r2SCAN on HSE06 geometries gives the B_Al-B_Al complex in wurtzite AlN (charge -1, spin 1/2, about C1 symmetry, nucleus: Al with 4 N at 1.88 to 2.01 Å, 3.18 Å from the atom with the most spin) (remark: this charge is never the stable one; the isotropic part lacks core polarization) a ²⁷Al isotropic hyperfine coupling constant of 86.4 MHz and a ²⁷Al anisotropic hyperfine constant b (A∥ = a + 2b) of 3.10 MHz.
r2SCAN on HSE06 geometries gives the Cl_O-Hf_Al complex in alpha-Al2O3 (charge +1, spin 1/2, about C1 symmetry, nucleus: Al with 6 O at 1.81 to 1.99 Å, 3.19 Å from the atom with the most spin) (remark: the isotropic part lacks core polarization) a ²⁷Al isotropic hyperfine coupling constant of 13.9 MHz and a ²⁷Al anisotropic hyperfine constant b (A∥ = a + 2b) of 0.75 MHz.